Simulation summary

| compound | space group | system | functional | remark | result |
|---|---|---|---|---|---|
| Ta2Ru3Pd3 | Pmmm, orthorhombic | In substitutional on Pd (In_Pd) (next to 2 Pd, 6 Ru and 4 Ta), 1 of 12 replaced | mBEEF | doubtful: it includes the strain energy of another functional's geometry | substitution energy 0.60 eV |
| SrNb6Sn6 | P6/mmm, hexagonal | neutral vacant Sn site (Va_Sn) (site 1 of 3), 26-atom simulation cell | PBEsol | - | density of states within about 0.4 eV of the Fermi level 0.763 states/eV per atom |
| magnesium titanate | P-1, triclinic | - | r²SCAN+rVV10 | - | electron effective mass 2.43 m_e |
| SrPt2In3 | Cmcm, orthorhombic | (110) face, 6.7 Å thin film | HSE06 | - | calculated band gap 0.00 eV |
| HfNi2Si2 | I4/mmm, tetragonal | Bi substitutional on Hf (Bi_Hf), 1 of 5 replaced | vdW-DF2 | - | density of states within about 0.4 eV of the Fermi level 0.527 states/eV per atom |
| Sr2ZnS3 | Pnma, orthorhombic | As substitutional on S (As_S) (site 2 of 3), 1 of 24 replaced | PBEsol | - | net spin moment of the cell 1 μB; largest spin moment on one atom 0.331 μB |
| ZrNi6Ge6 | P-31m, trigonal | Ga substitutional on Ge (Ga_Ge) (site 2 of 3), 1 of 18 replaced | PBEsol | - | substitution energy -0.26 eV |
| Sr8ZnBi5 | I-4 | neutral Bi interstitial, 28-atom cell | HISS | doubtful: a label or description may not fit the structure that was computed | density of states within about 0.4 eV of the Fermi level 0.175 states/eV per atom |
| Pt7Cu | Fm-3m | Bi substituting for Cu, 1 in 4 | PET-OMat-S (machine-learned potential) | - | substitution energy 0.48 eV |
| ordered Sc2Te0.5S0.5 | Imma, orthorhombic | - | PBEsol | doubtful: the cell and its end members may not have kept one structure | energy of mixing from Sc2S and Sc2Te in the P4/nmm structure 98.35 meV/atom |
| BaZnIn3 | I4mm, tetragonal | neutral In-on-Ba antisite (In_Ba), relative to the pure elements, supercell of 25 atoms | HSE06 | doubtful: it includes the strain energy of another functional's geometry | formation energy 2.78 eV |
| Mg2ZrRh | P4mm, tetragonal | - | PBEsol | - | elastic Debye temperature 318.1 K |
| TiAl7 | P2/m | Zr substituting for Ti, 1 in 4 | r²SCAN | - | density of states within about 0.4 eV of the Fermi level 0.431 states/eV per atom |
| NiSn3 | P63/m, hexagonal | - | HSE03 | - | calculated band gap 0.00 eV |
| Ta5Sb4 | I4/m, tetragonal | (001) face, 5.3 Å thin film | HISS | - | calculated band gap 0.00 eV |
| In8P5Sb3 | Pm | neutral P-on-Sb antisite (site 2 of 3), 32-atom cell | revPBE0+SOC | - | calculated widest gap near the Fermi level 0.711 eV; calculated gap between filled and empty levels 0.711 eV |